tetragonal TbCu2Si2 (#139)
functional: r²SCAN
average imaginary part of the interband relative permittivity (800–2500 nm): 17